Relaxed structures from a DFT study of these cases:
- C on O's site with added F near the interface of amorphous HfO2 on amorphous InGaZnO4
- C on O's site near the interface of amorphous HfO2 on amorphous InGaZnO4

They can include metastable forms and reference structures, such as a clean host or a free molecule. Learned potentials proposed many of the starting structures, and made any amorphous part.

A periodic cell (CGa20Hf40In20O159Zn20), relaxed in r2SCAN:
260
Lattice="11 0 0 0 11 0 0 0 26.3517" pbc="T T T"
O 7.863 1.064 0.064
O 6.047 8.424 0.107
In 1.715 9.341 0.236
O 4.383 5.729 0.446
O 5.18 0.106 0.469
Ga 0.876 4.363 0.719
O 3.431 8.292 0.675
In 9.529 2.186 0.88
O 10.386 5.631 0.91
Zn 5.221 2.04 0.98
O 0.206 7.995 1.124
O 7.633 9.797 1.54
O 7.207 5.483 1.649
Zn 6.994 7.557 1.598
In 4.834 9.593 1.823
In 1.884 1.071 1.91
In 9.702 9.585 1.865
O 0.741 10.331 1.862
O 0.757 2.875 2
O 1.85 5.399 1.985
Zn 7.254 0.622 2.055
O 3.662 2.178 2.204
In 3.635 6.637 2.205
Ga 9.001 5.551 2.266
O 8.796 7.494 2.331
O 6.603 2.462 2.356
Ga 0.651 6.797 2.475
O 9.232 0.922 2.671
O 9.225 3.703 2.662
Zn 6.141 4.269 2.733
O 5.364 7.777 2.785
O 3.205 10.476 2.841
Zn 2.943 3.809 2.878
O 1.979 7.861 3.145
O 5.853 10.896 3.41
O 4.52 4.903 3.451
Ga 1.621 9.653 3.599
Zn 4.222 0.968 3.729
O 10.473 5.961 3.663
Zn 8.12 2.478 3.809
In 0.099 3.864 3.817
O 10.334 9.336 3.936
O 1.243 0.641 4.127
O 7.681 5.999 4.488
In 9.134 7.643 4.531
In 10.205 0.417 4.611
O 2.005 4.014 4.577
In 5.792 7.188 4.745
O 3.677 6.82 4.943
Ga 6.84 10.393 4.851
O 7.284 8.661 5.004
O 6.848 3.208 5.125
O 10.232 2.641 5.24
O 8.19 0.653 5.265
O 3.755 1.757 5.427
In 3.659 4.801 5.548
O 2.101 9.466 5.46
Ga 7.291 4.823 5.84
In 2.033 0.649 6.143
Zn 5.476 2.147 6.054
Ga 2.995 8.004 6.122
O 5.975 0.099 6.348
O 5.661 5.596 6.294
O 9.927 7.563 6.482
O 10.975 10.758 6.523
O 4.757 8.447 6.729
Zn 0.419 8.829 6.804
Ga 10.642 3.056 6.993
Ga 7.772 0.963 7.104
O 8.354 4.93 7.349
O 0.083 4.783 7.418
O 1.811 7.436 7.392
Ga 4.872 10.111 7.479
O 3.298 4.535 7.571
Ga 9.786 6.127 7.571
O 0.997 1.93 7.689
Zn 5.566 6.93 7.729
O 6.491 2.226 7.788
O 9.168 2.187 7.81
O 3.169 10.771 7.77
Zn 1.74 5.62 8.104
O 8.476 10.599 8.118
In 10.428 0.392 8.474
O 7.21 7.23 8.682
In 7.754 3.561 8.87
O 0.669 9.585 8.898
O 5.755 10.454 9.034
Zn 5.308 1.397 9.186
Zn 1.939 2.264 9.349
Ga 4.151 4.524 9.28
O 4.553 6.412 9.287
O 10.283 6.679 9.314
In 7.575 9.153 9.256
Ga 2.449 10.056 9.368
O 3.876 2.67 9.554
O 6.109 4.373 10.036
O 2.421 5.392 10.098
Ga 10.939 8.339 10.085
O 3.724 8.938 10.051
O 2.259 0.54 10.415
O 10.11 0.906 10.437
O 9 3.907 10.486
In 6.335 6.549 10.575
Ga 3.193 7.174 10.557
O 9.294 9.002 10.591
O 6.635 1.528 10.651
Ga 9.627 5.644 10.72
O 0.992 2.849 10.94
O 1.435 7.886 11.07
O 6.542 8.704 11.078
Ga 5.092 9.947 11.181
In 8.371 0.561 11.392
Zn 0.729 0.613 11.642
Ga 1.677 4.401 11.612
O 8.188 6.356 11.59
C 5.691 0.805 11.744
In 3.749 1.777 11.761
Zn 6.716 3.234 11.809
O 10.986 5.257 11.879
O 4.546 6.717 11.901
O 3.438 3.89 12.114
In 10.008 3.184 12.329
In 8.572 8.361 12.53
O 0.316 9.918 12.553
O 8.089 2.174 12.794
O 4.246 9.436 12.784
Ga 4.404 5.193 12.899
Ga 1.065 8.298 12.967
O 8.22 10.411 13.051
O 10.781 1.488 13.226
O 6.133 4.489 13.154
O 2.619 0.995 13.326
O 2.009 6.662 13.445
O 10.386 7.473 13.368
Zn 5.482 8.198 13.474
O 1.136 3.884 13.572
Zn 7.766 5.709 13.683
O 7.18 7.534 13.79
O 9.4 4.549 13.938
Zn 10.211 10.652 13.925
Hf 0.189 5.698 14.115
Zn 3.266 10.291 14.165
Hf 7.351 0.94 14.526
Hf 1.388 2.089 14.467
O 4.222 5.48 14.725
O 1.843 8.83 14.744
O 5.612 2.248 15.06
Hf 2.965 7.108 15.278
O 4.694 8.182 15.313
Hf 5.654 4.218 15.402
O 8.882 10.864 15.383
O 0.623 0.282 15.523
O 7.336 5.17 15.646
O 8.361 2.337 15.657
O 6.055 10.819 15.692
O 1.616 5.631 15.823
O 2.842 2.589 15.851
O 0.039 2.764 15.924
O 10.163 5.987 15.893
O 3.325 10.707 16.067
Hf 9.165 4.222 16.162
Hf 9.928 1.124 16.533
Hf 4.499 1.246 16.514
Hf 1.28 9.721 16.711
Hf 5.814 9.034 16.758
O 7.494 8.052 16.912
O 2.376 7.834 17.142
O 10.774 8.245 17.12
O 5.368 4.28 17.339
Hf 0.56 6.389 17.426
Hf 1.733 3.333 17.478
O 10.862 4.326 17.637
O 10.437 10.593 17.818
O 8.289 4.609 17.942
O 5.069 7.399 17.905
O 5.825 1.463 18.029
Hf 6.726 6.096 18.142
Hf 9.016 8.753 18.127
O 9.303 1.987 18.27
O 3.444 2.268 18.263
O 2.214 10.256 18.354
O 2.088 5.127 18.547
O 5.078 9.918 18.511
O 7.933 10.401 18.561
O 1.001 1.983 18.688
Hf 3.524 8.492 19.002
Hf 5.19 3.207 19.143
O 8.097 7.178 19.184
Hf 9.799 3.79 19.287
O 10.573 6.113 19.311
Hf 9.643 0.44 19.62
Hf 6.288 0.246 19.737
Hf 2.535 0.838 19.677
O 5.825 5.286 19.699
O 1.652 7.766 19.694
O 9.96 8.889 19.975
O 6.821 2.499 20.151
O 4.538 1.271 20.37
Hf 1.371 5.758 20.365
O 8.618 4.792 20.541
O 0.476 0.164 20.611
O 2.977 9.922 20.612
O 9.66 2.216 20.746
O 0.404 4.033 20.727
O 4.252 7.593 20.651
O 4.141 3.829 20.785
O 8.094 0.173 20.916
Hf 9.249 6.712 20.896
Hf 0.776 9.116 21.03
O 2.248 1.987 21.384
O 5.966 9.925 21.437
Hf 4.663 5.718 21.58
Hf 7.515 3.539 21.716
O 0.152 7.021 21.749
O 7.88 7.836 21.846
Hf 0.356 2.237 21.855
O 2.538 5.928 21.982
Hf 4.166 9.225 22.243
Hf 4.104 2.334 22.312
O 6.504 5.206 22.28
Hf 7.885 9.786 22.386
O 2.064 8.688 22.601
O 10.05 9.55 22.573
O 4.015 0.224 22.835
O 6.142 2.419 22.867
O 8.954 5.669 22.869
O 5.077 7.394 23.086
O 8.69 2.909 23.246
O 4.142 4.29 23.211
Hf 1.524 6.96 23.442
O 0.591 0.821 23.451
O 0.388 3.398 23.512
Hf 7.239 6.735 23.544
O 8.5 0.127 24.014
O 7.248 8.769 24.114
O 3.24 2.118 24.287
Hf 9.692 4.423 24.323
Hf 10.386 10.424 24.366
O 3.943 9.272 24.511
O 6.107 0.309 24.564
Hf 7.289 2.003 24.57
O 0.088 6.027 24.606
O 2.948 6.348 24.704
Hf 4.11 0.247 24.859
O 5.877 5.847 24.873
O 0.6 8.64 24.889
Hf 1.192 2.076 24.997
Hf 4.009 4.362 25.178
O 8.47 6.359 25.275
Hf 4.571 7.432 25.314
O 8.249 3.601 25.611
O 5.566 3.063 25.71
Hf 7.265 10.034 25.784
O 10.778 0.826 25.921
O 10.747 3.371 25.927
Hf 10.149 7.283 25.87
O 9.29 9.262 25.909
O 2.265 3.697 26.016
O 2.372 0.4 26.118
Zn 6.928 4.904 26.19

A periodic cell (CGa20Hf40In20O159Zn20, charge +1, net moment 1 μB), relaxed in r2SCAN:
260
Lattice="11 0 0 0 11 0 0 0 26.3517" pbc="T T T"
O 7.816 1.074 0.089
O 6.007 8.442 0.114
In 1.677 9.358 0.235
O 4.357 5.737 0.447
O 5.144 0.114 0.475
Ga 0.844 4.376 0.712
O 3.394 8.311 0.668
In 9.486 2.206 0.879
O 10.352 5.645 0.915
Zn 5.175 2.039 0.978
O 0.178 8.004 1.125
O 7.177 5.527 1.64
Zn 6.968 7.599 1.606
O 7.603 9.807 1.557
In 4.788 9.609 1.83
In 1.844 1.083 1.911
In 9.669 9.579 1.873
O 0.698 10.344 1.866
O 0.712 2.882 1.99
O 1.818 5.409 1.977
Zn 7.21 0.629 2.082
O 3.621 2.189 2.207
In 3.591 6.663 2.183
Ga 8.964 5.57 2.281
O 6.53 2.476 2.381
O 8.767 7.511 2.351
Ga 0.617 6.802 2.476
O 9.183 3.724 2.65
Zn 6.069 4.3 2.626
O 9.165 0.967 2.709
Zn 2.901 3.831 2.848
O 5.324 7.791 2.778
O 3.162 10.495 2.848
O 1.946 7.868 3.142
O 4.488 4.93 3.433
O 5.821 10.897 3.451
Ga 1.576 9.658 3.597
Zn 4.194 0.989 3.73
O 10.447 5.969 3.672
Zn 8.07 2.516 3.787
In 0.058 3.863 3.806
O 10.306 9.341 3.949
O 1.188 0.657 4.132
O 7.668 5.963 4.468
In 9.101 7.641 4.542
In 10.155 0.425 4.622
O 1.969 4.002 4.556
In 5.765 7.14 4.707
Ga 6.789 10.358 4.893
O 3.65 6.84 4.956
O 7.232 8.622 5.026
O 10.177 2.661 5.24
O 6.875 3.131 5.212
O 8.167 0.564 5.333
O 3.739 1.746 5.449
In 3.625 4.808 5.503
O 2.055 9.475 5.455
Ga 7.274 4.795 5.829
In 1.988 0.66 6.123
Zn 5.457 2.116 6.087
Ga 2.966 8.024 6.131
O 5.642 5.574 6.268
O 5.956 0.062 6.427
O 9.871 7.582 6.505
O 10.924 10.76 6.553
O 4.712 8.456 6.773
Zn 0.37 8.841 6.782
Ga 10.582 3.096 6.982
Ga 7.751 0.939 7.131
O 8.353 4.894 7.328
O 1.766 7.491 7.41
O 3.241 4.588 7.51
O 0.025 4.809 7.47
Ga 4.807 10.112 7.523
Ga 9.713 6.155 7.604
O 0.939 1.949 7.66
Zn 5.561 6.922 7.691
O 9.146 2.176 7.821
O 3.097 10.766 7.754
O 6.479 2.175 7.854
Zn 1.696 5.655 8.062
O 8.418 10.644 8.271
In 10.4 0.435 8.497
O 7.258 7.172 8.597
In 7.755 3.561 8.875
O 0.583 9.607 8.96
O 5.602 10.451 9.149
Zn 5.295 1.494 9.235
Ga 4.153 4.549 9.169
O 4.518 6.449 9.247
In 7.64 9.053 9.244
Zn 1.899 2.296 9.271
Ga 2.374 10.031 9.319
O 3.787 2.715 9.437
O 10.217 6.728 9.354
O 6.056 4.428 9.783
O 3.62 8.873 9.986
O 2.392 5.376 10.059
Ga 10.91 8.345 10.154
O 2.292 0.516 10.385
O 10.124 0.952 10.498
O 9.015 3.871 10.494
In 6.358 6.439 10.506
Ga 3.154 7.107 10.515
Ga 9.659 5.599 10.74
O 9.269 9.058 10.723
O 1.056 2.791 10.944
Ga 5.094 9.695 10.927
O 6.537 8.539 10.973
O 1.415 7.848 11.097
C 5.851 1.438 11.237
O 6.42 0.227 11.425
In 8.584 0.22 11.558
Zn 0.792 0.59 11.639
In 3.696 1.743 11.605
Ga 1.735 4.365 11.581
O 8.213 6.326 11.58
O 0.031 5.189 11.868
O 4.535 6.709 11.873
O 3.53 3.854 12.007
Zn 6.724 2.983 12.052
In 10.051 3.069 12.269
O 4.451 9.607 12.647
O 0.361 9.906 12.564
In 8.648 8.254 12.697
Ga 4.448 5.16 12.847
O 8.222 1.944 12.858
Ga 1.108 8.277 12.992
O 6.173 4.449 13.109
O 2.838 0.948 13.313
O 10.986 1.494 13.266
O 8.374 10.267 13.341
O 10.461 7.411 13.385
Zn 5.491 8.159 13.353
O 1.337 3.899 13.512
O 2.038 6.656 13.483
Zn 7.789 5.605 13.593
O 7.146 7.42 13.775
O 9.461 4.473 13.892
Hf 0.258 5.601 14.095
Zn 10.533 10.676 14.096
Zn 3.395 10.231 14.171
Hf 1.64 2.128 14.421
O 4.235 5.449 14.664
O 1.915 8.851 14.743
Hf 7.751 0.863 14.764
O 5.907 2.227 15.069
O 4.689 8.162 15.171
Hf 2.99 7.059 15.291
Hf 5.633 4.183 15.395
O 0.954 0.304 15.608
O 7.33 5.12 15.562
O 9.321 10.918 15.591
O 8.723 2.341 15.785
O 3.156 2.661 15.772
O 10.216 5.983 15.839
O 6.41 10.815 15.812
O 0.416 2.832 15.873
O 1.67 5.522 15.86
O 3.831 10.591 16.047
Hf 9.125 4.306 16.161
Hf 4.705 1.282 16.495
Hf 5.693 9.091 16.694
Hf 10.347 1.281 16.751
Hf 1.199 9.623 16.772
O 7.396 8.1 16.945
O 2.301 7.79 17.121
O 10.702 8.199 17.132
O 5.4 4.296 17.333
Hf 1.863 3.401 17.373
Hf 0.54 6.347 17.424
O 10.831 4.272 17.623
O 4.956 7.395 17.822
O 8.252 4.682 17.929
O 10.528 10.566 17.917
O 5.89 1.482 18.07
Hf 6.665 6.159 18.149
Hf 8.957 8.776 18.132
O 1.048 1.855 18.335
O 3.483 2.319 18.256
O 2.308 10.229 18.261
O 9.344 1.974 18.373
O 2.069 5.155 18.544
O 5.119 9.882 18.559
O 7.957 10.432 18.639
Hf 3.51 8.485 19.001
Hf 5.205 3.239 19.166
O 8.052 7.211 19.192
Hf 9.765 3.824 19.309
O 10.545 6.096 19.3
Hf 2.539 0.837 19.608
Hf 9.585 0.427 19.691
O 5.767 5.349 19.695
O 1.622 7.784 19.687
Hf 6.267 0.225 19.774
O 9.924 8.861 19.997
O 6.822 2.555 20.181
O 4.532 1.277 20.353
Hf 1.342 5.767 20.365
O 8.58 4.827 20.54
O 0.473 0.191 20.576
O 2.944 9.948 20.585
O 0.417 3.999 20.657
O 4.221 7.611 20.657
O 9.636 2.238 20.814
O 4.133 3.842 20.788
Hf 9.22 6.748 20.891
O 8.039 0.209 20.991
Hf 0.75 9.133 21.026
O 2.236 1.997 21.3
O 5.936 9.915 21.463
Hf 4.63 5.732 21.591
O 0.124 7.015 21.746
Hf 7.518 3.56 21.756
Hf 0.358 2.232 21.86
O 7.858 7.846 21.869
O 2.505 5.935 21.982
Hf 4.127 9.235 22.242
Hf 4.08 2.341 22.301
O 6.469 5.218 22.281
Hf 7.844 9.795 22.43
O 2.029 8.697 22.589
O 10.021 9.58 22.568
O 3.982 0.236 22.825
O 6.109 2.436 22.874
O 8.915 5.648 22.871
O 5.041 7.405 23.088
O 4.105 4.298 23.211
O 8.649 2.906 23.306
Hf 1.494 6.969 23.445
O 0.577 0.824 23.45
O 0.363 3.41 23.5
Hf 7.209 6.736 23.541
O 8.465 0.114 24.052
O 7.208 8.761 24.139
O 3.196 2.122 24.266
Hf 9.662 4.425 24.341
Hf 10.359 10.436 24.375
O 3.905 9.285 24.501
O 6.073 0.31 24.566
Hf 7.228 2.025 24.603
O 0.059 6.037 24.605
O 2.919 6.363 24.707
Hf 4.074 0.259 24.852
O 5.841 5.853 24.87
O 0.568 8.649 24.886
Hf 1.165 2.087 24.997
Hf 3.985 4.375 25.178
O 8.443 6.359 25.275
Hf 4.544 7.451 25.307
O 5.521 3.047 25.7
O 8.222 3.608 25.66
Hf 7.236 10.046 25.796
O 10.742 0.841 25.921
O 10.723 3.382 25.921
Hf 10.122 7.292 25.872
O 9.262 9.264 25.924
O 2.242 3.704 26.018
O 2.339 0.414 26.119
Zn 6.946 4.97 26.173

A periodic cell (CGa20Hf40In20O159Zn20, charge +1, net moment 1 μB), relaxed in r2SCAN:
260
Lattice="11 0 0 0 11 0 0 0 26.3517" pbc="T T T"
O 7.822 1.056 0.077
O 6.009 8.423 0.121
In 1.69 9.338 0.223
O 5.145 0.105 0.465
O 4.345 5.73 0.453
Ga 0.853 4.362 0.714
O 3.398 8.291 0.677
In 9.489 2.201 0.873
O 10.358 5.628 0.904
Zn 5.191 2.033 0.989
O 0.188 7.989 1.117
Zn 6.968 7.584 1.623
O 7.601 9.794 1.552
O 7.177 5.507 1.665
In 4.795 9.596 1.824
O 0.711 10.33 1.846
In 1.854 1.073 1.893
In 9.674 9.586 1.858
O 0.722 2.871 1.984
O 1.818 5.389 1.991
Zn 7.229 0.626 2.063
O 3.629 2.177 2.199
In 3.603 6.636 2.214
Ga 8.976 5.56 2.267
O 8.78 7.502 2.331
O 6.566 2.466 2.37
Ga 0.624 6.794 2.47
O 9.195 3.711 2.648
O 9.202 0.932 2.664
Zn 6.111 4.279 2.717
O 5.325 7.784 2.796
O 3.169 10.48 2.843
Zn 2.91 3.806 2.872
O 1.951 7.856 3.138
O 4.491 4.891 3.449
O 5.823 10.902 3.407
Ga 1.571 9.647 3.57
Zn 4.197 0.977 3.721
O 10.446 5.964 3.662
Zn 8.094 2.507 3.802
In 0.075 3.869 3.794
O 10.318 9.347 3.929
O 1.207 0.666 4.097
O 7.654 6.012 4.504
In 9.11 7.65 4.529
In 10.18 0.434 4.591
O 1.974 3.988 4.579
In 5.758 7.193 4.748
Ga 6.821 10.398 4.839
O 3.627 6.791 4.932
O 7.263 8.668 4.997
O 10.197 2.674 5.23
O 6.851 3.218 5.151
O 8.177 0.655 5.256
O 3.748 1.766 5.43
O 2.029 9.46 5.427
In 3.64 4.775 5.531
Ga 7.274 4.843 5.866
Zn 5.485 2.144 6.036
In 1.996 0.661 6.084
Ga 2.94 8.002 6.076
O 5.961 0.117 6.333
O 5.628 5.601 6.301
O 9.915 7.588 6.477
O 10.94 10.799 6.524
O 4.721 8.459 6.637
Zn 0.378 8.871 6.776
Ga 10.634 3.122 6.963
Ga 7.82 0.995 7.08
O 8.357 4.953 7.361
O 1.802 7.502 7.419
Ga 4.814 10.12 7.386
O 0.073 4.832 7.456
O 0.994 1.967 7.624
O 3.249 4.493 7.557
Ga 9.763 6.17 7.585
Zn 5.544 6.984 7.693
O 3.099 10.73 7.693
O 6.545 2.221 7.783
O 9.199 2.219 7.806
Zn 1.747 5.67 8.096
O 8.475 10.661 8.168
In 10.428 0.472 8.486
O 7.18 7.34 8.639
In 7.776 3.571 8.906
O 0.589 9.634 8.92
O 5.635 10.41 8.983
Zn 5.427 1.35 9.118
Zn 2.094 2.289 9.12
Ga 4.263 4.551 9.151
O 4.478 6.479 9.218
O 10.197 6.761 9.346
In 7.492 9.251 9.267
Ga 2.41 9.995 9.283
O 4.012 2.64 9.442
O 6.098 4.522 9.723
O 2.358 5.443 10.059
Ga 10.859 8.399 10.114
O 3.668 8.924 10.06
O 2.366 0.485 10.326
O 10.149 1.043 10.49
O 9.098 3.883 10.454
In 6.333 6.575 10.484
Ga 3.155 7.155 10.514
O 6.794 1.084 10.662
Ga 9.637 5.633 10.724
O 9.234 9.14 10.709
O 1.434 2.735 10.896
O 1.375 7.915 11.053
O 6.498 8.755 11.086
Ga 4.975 9.888 11.174
In 8.617 0.251 11.54
C 5.69 0.841 11.483
In 3.597 1.889 11.504
Zn 0.823 0.729 11.551
Ga 1.719 4.417 11.551
O 8.17 6.351 11.551
O 4.574 6.736 11.844
O 3.549 3.964 11.949
O 10.98 5.137 11.868
In 9.815 3.121 12.354
O 0.407 10.035 12.53
In 8.538 8.28 12.659
Zn 6.195 2.415 12.78
Ga 4.479 5.206 12.828
O 4.234 9.427 12.804
O 8.117 1.911 12.947
Ga 1.073 8.358 12.933
O 0.049 1.669 13.227
O 6.08 4.303 13.177
O 2.931 1.046 13.306
O 10.411 7.48 13.306
O 8.141 10.287 13.27
O 1.974 6.753 13.45
Zn 5.437 8.124 13.445
O 1.411 4.045 13.505
Zn 7.647 5.542 13.563
O 7.095 7.368 13.771
O 9.383 4.535 13.894
Hf 0.205 5.686 14.061
Zn 10.782 10.816 14.116
Zn 3.318 10.307 14.237
Hf 1.751 2.295 14.35
O 4.187 5.538 14.63
Hf 7.829 0.785 14.804
O 1.829 8.903 14.78
O 5.945 2.216 15.001
Hf 2.919 7.131 15.272
O 4.664 8.151 15.284
Hf 5.429 4.165 15.425
O 9.459 10.923 15.512
O 1.046 0.338 15.63
O 7.177 5.078 15.571
O 3.345 2.827 15.724
O 8.828 2.355 15.768
O 1.609 5.596 15.808
O 10.14 6 15.818
O 0.607 2.82 15.882
O 6.46 10.822 15.89
Hf 8.993 4.357 16.142
O 3.874 10.621 16.079
Hf 4.775 1.279 16.506
Hf 10.428 1.344 16.758
Hf 5.677 9.095 16.753
Hf 1.147 9.624 16.797
O 7.37 8.07 16.965
O 2.259 7.799 17.138
O 10.654 8.186 17.153
Hf 1.914 3.407 17.391
O 5.339 4.306 17.378
Hf 0.484 6.33 17.399
O 10.778 4.244 17.562
O 8.197 4.683 17.94
O 4.941 7.415 17.899
O 10.524 10.593 17.895
O 5.931 1.494 18.087
O 3.497 2.269 18.219
Hf 6.618 6.154 18.167
Hf 8.923 8.742 18.161
O 2.29 10.226 18.268
O 1.05 1.888 18.357
O 9.338 1.959 18.363
O 2.033 5.157 18.517
O 5.095 9.905 18.596
O 7.94 10.414 18.643
Hf 3.475 8.49 19.028
Hf 5.203 3.229 19.195
O 8.022 7.195 19.218
Hf 9.76 3.811 19.288
O 10.522 6.076 19.287
Hf 2.543 0.819 19.615
Hf 9.578 0.42 19.677
O 5.745 5.34 19.727
O 1.602 7.785 19.713
Hf 6.267 0.22 19.799
O 9.911 8.857 19.999
O 6.817 2.555 20.208
O 4.529 1.28 20.355
Hf 1.323 5.77 20.361
O 8.573 4.806 20.529
O 0.463 0.183 20.567
O 0.411 3.99 20.638
O 2.936 9.951 20.6
O 4.197 7.613 20.686
O 9.632 2.228 20.803
O 4.1 3.833 20.789
Hf 9.203 6.716 20.9
O 8.042 0.194 20.994
Hf 0.719 9.134 21.051
O 2.23 1.982 21.302
O 5.937 9.906 21.48
Hf 4.615 5.725 21.604
O 0.105 6.988 21.746
Hf 7.523 3.565 21.777
Hf 0.351 2.227 21.852
O 7.863 7.828 21.885
O 2.487 5.916 21.978
Hf 4.074 2.335 22.309
O 6.455 5.21 22.291
Hf 4.119 9.222 22.258
Hf 7.844 9.78 22.435
O 2.02 8.681 22.593
O 10.037 9.562 22.565
O 3.981 0.228 22.828
O 6.103 2.433 22.882
O 8.893 5.605 22.866
O 5.039 7.393 23.104
O 4.098 4.292 23.216
O 8.649 2.885 23.319
O 0.574 0.815 23.44
Hf 1.486 6.951 23.447
O 0.359 3.402 23.494
Hf 7.199 6.72 23.556
O 8.47 0.092 24.045
O 7.208 8.746 24.144
O 3.198 2.115 24.268
Hf 9.656 4.413 24.354
Hf 10.362 10.427 24.377
O 3.898 9.275 24.512
O 6.077 0.295 24.557
Hf 7.223 2.012 24.608
O 0.047 6.027 24.599
O 2.912 6.351 24.706
Hf 4.077 0.251 24.855
O 5.837 5.835 24.887
O 0.566 8.635 24.883
Hf 1.164 2.078 24.987
Hf 3.985 4.364 25.184
O 8.443 6.34 25.274
Hf 4.537 7.435 25.325
O 5.524 3.037 25.703
O 8.219 3.596 25.673
Hf 7.233 10.031 25.796
O 10.745 0.831 25.912
O 10.728 3.37 25.918
Hf 10.119 7.282 25.874
O 9.264 9.254 25.923
O 2.242 3.693 26.013
O 2.338 0.403 26.109
Zn 6.927 4.943 26.202
